Calculated properties

We ran DD-r2SCANH with spin-orbit coupling on Cs2O2SeSn (space group Cmcm) and found that its theoretical bandgap is 4.2 eV. We ran r²SCAN on InRh2Zr2 (space group P4/mbm) and found that its theoretical bandgap is 0.0 eV.